DFT results

two-Si-backed N dangling-bond trap near Si3N4 on polar-face Al0.25Ga0.75N, 2.4 Å into the amorphous Si3N4 from interface 2, the N face, (000-1), of Al0.25Ga0.75N against Si3N4, total charge 0, reaction: N-H + H′2 → N-H′ + HH′ by r2SCAN+rVV10 (remark: one path at one site in one model; an end point may not be fully relaxed; the path dips below its end; not checked against measurements) => energy difference between final and initial states, E_f − E_i 0.00 eV